bare (0001) face of alpha-phase Al2O3, etch step *AlCl2 + HCl(g) → *AlCl2-Cl + H (on 1 O) (HCl splitting its H-Cl bond; once the site has reacted with 2 HCl), in-plane supercell area: 1.37 nm2; rev-vdW-DF2//r2SCAN+rVV10 (remark: not checked against measurements; other bonds change too); reaction energy ΔE_r from the isolated reactants to the product -2.40 eV
Mg2Au in Pnma, orthorhombic, at the r2SCAN equilibrium geometry, lattice constants ordered b < a < c; HSE06 + Boltzmann transport with a constant mean free path (remark: the same calculation in r2SCAN missed its lab check); apparent carrier concentration from the magnitude of the mean Hall coefficient at 295 K 16.1 ×10²² cm⁻³; Hall mobility at 295 K divided by the mean free path in nm 0.366 cm²/Vs
gaseous RuI(CO)⁺, cation of: carbonyliodoruthenium; ωB97M-V//ωB97X-D3(BJ); ground-state multiplicity 3
HfF4(100), reaction Hf* + 4 F* + 3 CH4(g) → Hf vacancy + HfF(CH3)3(g) + 3 HF(g) at a top Hf atom (originally bonded to 6 F), 1.52 nm² cell; r2SCAN+rVV10 (remark: this method missed its lab check on which materials etch); overall energy of reaction per atom etched 10.88 eV
reaction SnH(SiH3)(g) + e⁻ → Sn(SiH3)(g) + H⁻(g); B2GP-PLYP-D3(BJ)//ωB97X-D3(BJ) (remark: not checked against measurements); thermochemical onset at 0 K 1.96 eV
GaN(0001), with OH on three in four of the top Ga atoms and H2O on the rest, after adsorbing 1.0 HF per nm², removal of one surface atom as NH3(g), 1.05 nm² cell; HSE06//r2SCAN+rVV10 (remark: not checked against measurements; an upper bound; the polar slab has an unscreened field; the starting surface has a lower form); removal energy at the easiest site found, with any ligands taken from the surface 1.43 eV
glassy SiO2 of low density, one N2 molecule; r2SCAN+rVV10 (remark: not checked against measurements; the glass is a bond-switching model); ΔE_sol (free gas → lowest-energy site, negative if exothermic, median over 5 cells) -0.25 eV; energy of solution from the free gas into the most stable site, zero-point energy included (negative if bound, median of 5 simulation cells) -0.23 eV
Ta segregant at the O-terminated Mo(110)/SiO2(0001) coincidence interface (SiO2 as α-quartz), one impurity atom per 1.19 nm², near-coincidence match of 17:6 surface cells, in-plane rotation 4.7°, misfit accommodated by straining SiO2 -0.9% and -4.3%; r2SCAN (remark: not checked against measurements; an idealized interface, with no sites tried inside the SiO2; the partner has distorted); energy change on moving the solute from a substitutional site in bulk Mo to the most stable segregation site -0.44 eV
H adsorbed on the Al-terminated (100) surface of θ-CuAl2 (one atom per cell), termination whose next layer down is (Al) at a depth of 1.09 Å, periodic surface cell of 115 Å²; r2SCAN + Boltzmann transport (remark: this method missed its lab check on pure metals; the bare face reconstructs in this cell); drift-momentum loss fraction 1 − p on electron scattering (specular = 0) 0.470; Δρ·d per surface, thick-film limit, averaged over current directions 6.86 μΩ cm nm; one surface's contribution to (ρ − ρ_0)d in a thick film with current along [001] 5.71 μΩ cm nm; one surface's contribution to (ρ − ρ_0)d in a thick film with current along [010] 8.00 μΩ cm nm; σ_diff per defect 0.2 Å²; defect contribution to resistivity times film thickness, relative to the clean surface and normalized to 1 defect/nm² 0.04 μΩ cm nm
wurtzite beryllia, H(i) defect, q = -1, w/o free-carrier scattering, directional avg.; HSE06 (partly with r2SCAN force constants) + T-matrix and Boltzmann transport (remark: the same calculation in r2SCAN missed its lab check on dopants that give free carriers; the defect's scattering is probably a little low); number density of defects degrading the 300 K lattice thermal conductivity by 10% 9.6e+18 cm^-3; number density of defects degrading the 300 K lattice thermal conductivity by 50% 1.3e+20 cm^-3
the gas-phase reaction SiF3(OAc) → SiF3 + OAc; ωB97M-V//PBE0-D3(BJ) (remark: not checked against measurements); bond dissociation enthalpy at 298 K 533.5 kJ mol⁻¹; Gibbs free energy of reaction at 298 K and 1 bar 478 kJ mol⁻¹; Gibbs free energy of reaction at 500 K and 1 bar 439 kJ mol⁻¹; Gibbs free energy of reaction at 700 K and 1 bar 400 kJ mol⁻¹
monoclinic gallia, Cu(Ga) defect, charge -1, spin 1/2, on the Ga site with 6 O at a mean 2.00 Å, about C1 symmetry, nucleus: O with 3 Ga at 1.85 to 2.07 Å and 1 Cu at 1.99 Å, 1.99 Å from the atom with the most spin; HSE06; ¹⁷O isotropic hyperfine coupling constant -42.3 MHz; oxygen-17 anisotropic hyperfine constant b, defined by A∥ = a + 2b -11.6 MHz; ¹⁷O C_Q -2.57 MHz; η_EFG 0.12; net spin within the atom's Voronoi cell 0.063 electrons; integrated s spin density inside the atomic PAW sphere 0.005 electrons
MoOCl4* dissociation to MoOCl3* + Cl* at the (321) surface of molybdenum; optB88-vdW//rev-vdW-DF2 (remark: the same calculation in rev-vdW-DF2 missed its lab check; it probably has a faster way to split; further bonds break past the saddle); barrier height from the adsorbed reactant to the transition state 0.08 eV; energy of the activated complex relative to the reactant in the gas phase -6.72 eV
interstitial O near the interface of amorphous HfO2 on amorphous InGaZn4O7, 3.3 Å into the amorphous InGaZn4O7 from interface 1, bonded to 1 O + 2 Zn at charge 0, bonded to 1 Hf + 3 Zn at charge -2; r2SCAN (remark: one site in one model; a metastable level in HSE06; the glass itself may hold the carrier; includes a wider rearrangement of the stack; the defect moves or rebonds away from this site; not converged with the cell's size; its depth differs with its charge; the same calculation in HSE06 missed its lab check); (-1/-2) charge transition level above the VBM of amorphous InGaZn4O7 0.48 eV
reaction Ru(C2H5)Cp(CO)2* + O* → Ru(CH3CH)Cp(CO)2* + OH* on Ru(10-11); harmonic transition-state theory on r2SCAN+rVV10//rev-vdW-DF2 (remark: the same calculation in rev-vdW-DF2 missed its lab check on barriers); common logarithm of the rate constant of the forward reaction in s⁻¹ per site, at 200 °C and unit coverages -2.0; common logarithm of the rate constant of the forward reaction in s⁻¹ per site, at 300 °C and unit coverages 0.6; common logarithm of the rate constant of the forward reaction in s⁻¹ per site, at 400 °C and unit coverages 2.4; log10 k_b (s⁻¹ per site, unit coverages) at 300 °C -8.6
pristine NiAl (110) facet, N atom (bonded to H and 2 C, and to Al of the surface) of intact adsorbed HNEtMe, coverage 1.08 × 10¹⁴ cm⁻²; RPBE ΔSCF on r2SCAN+rVV10 geometries (remark: its lab check passed, but had no case like this); Fermi-referenced N 1s XPS binding energy calibrated to a single measured peak 400.20 eV
amorphous oxide of Ga and Zn in the atomic ratio 1:2, O atom (bonded to 1 Ga and 3 Zn at 1.87 to 2.14 Å), defect-free, melt-quenched sample 1; r2SCAN with semicore states (remark: such values missed their lab check; a learned potential made the glass); electric quadrupole coupling constant C_Q of the O-17 nucleus 3.28 MHz
aqueous cleavage of the Si-O bond of Si(OH)3-OAl(OH)3⁻ (a cluster model of a silicate of Al) by water, alternative associative route rather than the lowest found, in neat water with 3 additional explicit waters; LC-ωPBE-D3(BJ)/SMD//B3LYP-D4 (remark: this method missed its lab check; the metal has fewer neighbors than in many solids, so may react far more easily than its film; the metal may hold too few waters; forms with a further bridge, which can be much lower, were left out); Gibbs free energy barrier at 25 °C (largest rise from the reactants or any preceding minimum) 110.7 kJ mol⁻¹
amorphous In-Ga-Zn oxide (In:Ga:Zn = 10:1:1), defect-free; HSE06 on r2SCAN geometries (remark: such values missed their lab check; a learned potential made the glass); mean size of the quadrupole coupling C_Q of ⁶⁷Zn (highest of 4 quenched samples) 26.6 MHz; scatter (1σ) of the mean size of the quadrupole coupling C_Q of ⁶⁷Zn (over 4 quenched samples) 4.4 MHz; mean size of the quadrupole coupling C_Q of ⁷¹Ga (mean over 4 quenched samples) 14.3 MHz; mean size of the quadrupole coupling C_Q of ⁷¹Ga (lowest of 4 quenched samples) 12.3 MHz; mean size of the quadrupole coupling C_Q of ⁷¹Ga (highest of 4 quenched samples) 17.7 MHz; scatter (1σ) of the mean size of the quadrupole coupling C_Q of ⁷¹Ga (over 4 quenched samples) 2.4 MHz
bare Ge(100) slab with p(2×2) dimer buckling, C atom (in C2H6Al; bonded to 3 H and Al; one of 2 alike) of reacted AlMe3 (split into C2H6Al (on Ge) and CH3 (on Ge)), coverage 0.78 × 10¹⁴ cm⁻²; PBEsol ΔSCF on r2SCAN+rVV10 geometries (remark: its lab check passed, but had no case like this; other products may be lower); C 1s binding energy (referenced to the vacuum level of the adsorbate-free surface, calibrated to one measured line) 288.45 eV
CuAu-I ordered In0.5Ga0.5As in P-4m2, tetragonal, vacancy-mediated N diffusion on the As sublattice, an ordered alloy, path: the lowest for long-range travel along one line, charge +1; r2SCAN (remark: not checked against measurements); migration energy ΔE_m 2.47 eV
reaction of IrF6 with HCOOH to form Ir(HCOO)F5 and HF in the gas phase; PW6B95-D3(BJ)//ωB97X-D3(BJ) (remark: the same calculation in ωB97M-V missed its lab check on transition metals' reaction enthalpies; strong spin-orbit coupling is left out); molar reaction enthalpy Δ_rH at T = 298 K 32.4 kJ mol⁻¹
the reaction CH2NH* → CH2N* + H* on Al/Ir-terminated IrAl(110); harmonic transition-state theory on r2SCAN+rVV10//rev-vdW-DF2 (remark: the same calculation in rev-vdW-DF2 missed its lab check on barriers); log10 of the forward rate coefficient in s⁻¹ at 200 °C 2.9; log10 of the forward rate coefficient in s⁻¹ at 300 °C 4.8; log10 of the forward rate coefficient in s⁻¹ at 400 °C 6.1; log10 k_b (s⁻¹ per site, unit coverages) at 300 °C -0.7; log10 of the reaction probability per incident gas molecule at 300 °C 0.0
trinickel silicide in Pm-3m, cubic, B(i) migration, B2H6 and H2 partial pressures of 1 bar each, dilute-solution approximation, compound formation neglected; PBEsol + harmonic transition-state theory on rescaled r2SCAN geometries and vibrations (remark: not checked against measurements; beyond the dilute limit, so only a formal value); log₁₀ of the permeability Φ (atoms m⁻¹ s⁻¹) at 400 °C 11.4; log₁₀ of the permeability Φ (atoms m⁻¹ s⁻¹) at 800 °C 17.7
N occupying the oxygen site in amorphous 3:1:1 In-Ga-Zn oxide, O site, d(In–O) = 2.06, 2.06, 2.17 Å in the defect-free cell; DD-PBE0 (remark: a learned potential made the glass; not checked against measurements, and a related check on crystals missed; one site in one model); ΔE_rxn of O vacancy filling (½N2 reference, charge 0 → -1, E_F = E_C, negative when favored) 0.93 eV; ΔE_rxn of O vacancy filling (½N2 reference, charge +2 → -1, E_F = E_C, negative when favored) -0.29 eV
shorted Hf0.5Zr0.5O2-based FeCAP (Pca21 phase, (111) orientation) with Au(111) electrodes, single-domain ordered-alloy slab with 6 cation planes, face-centered cubic gold strained to match it, abrupt contacts, P = 0 for cubic fluorite, planes indexed in the direction of P; r2SCAN+rVV10 (remark: not checked against measurements; the electrode is strained by up to 7.2%; an electrode reconstructed); mean Bader charge per cation in cation plane 1 2.64 e; mean Bader charge per cation in cation plane 2 2.68 e; mean Bader charge per cation in cation plane 3 2.68 e; mean Bader charge per cation in cation plane 4 2.68 e; mean Bader charge per cation in cation plane 5 2.68 e; mean Bader charge per cation in cation plane 6 2.62 e
I⁻ formation from gaseous HfCl3I by electron-induced ion-pair dissociation, leaving HfCl3⁺; r2SCAN-D4//ωB97X-D3(BJ) (remark: not checked against measurements); thermochemical onset at 0 K 8.48 eV
Ir2Si-terminated MnP-type IrSi(101) / 2.4 O atoms per nm² / Ir2Si-terminated MnP-type IrSi(101) junction, bottom-up layer sequence, 0° between close-packed rows, leads aligned with one another; r2SCAN + Landauer transport (remark: this method missed its lab check on sharp joins of pure metals; an idealized interface; may not be converged); ASR (area-specific resistance) 6.90 fΩ m²; mean electron reflection probability 62.9 %; specific Landauer conductance (per unit area) 0.09119 ×10¹⁵ S/m²
bixbyite indium sesquioxide in Ia-3, cubic, Ge(i) migration, path: the lowest for long-range travel, charge +2; r2SCAN (remark: a rival form or path lies close; not checked against measurements); minimum eigenvalue of ΔP_ij = P_ij(saddle) − ⟨P_ij(ground state)⟩, averaged over orientations, P being the elastic dipole tensor (positive for expansion) -2.2 eV; intermediate principal value of the saddle-point elastic dipole tensor relative to the orientation-averaged ground state (positive = expansive) -0.5 eV; maximum eigenvalue of the elastic dipole difference P_saddle − ⟨P_gs⟩, with ⟨ ⟩ the average over orientations (positive = expansive) 13.9 eV
BAs in F-43m, intrinsic stacking fault on (111), repeated every 47 Å; r2SCAN (remark: not checked against measurements; a shift away from the gap comes only from the repetition); calculated band-gap shrinkage 0.016 eV; valence-band offset relative to the perfect crystal (positive when the edge is higher) 0.045 eV; conduction band offset relative to the perfect crystal (positive upward) 0.029 eV
bare wurtzite ZnO(10-10), reaction ZnCl2* + pyridine(g) → ZnCl2(py)* (py = pyridine) at a top Zn atom (originally bonded to 3 O), 1.34 nm² cell; RPBE//r2SCAN+rVV10 (remark: not checked against measurements; a state may be metastable); ligand-uptake reaction energy -0.30 eV
aluminum nitride, Si(N) defect, μ_tot(q = 0) = 1 μB, μ_tot(q = -1) = 0 μB; HSE06 (remark: from an extrapolated curve; such barriers missed their lab check, and real ones can be far lower); height of the crossing point above the initial-state minimum in the configuration coordinate diagram, hole capture at q = -1 1.95 eV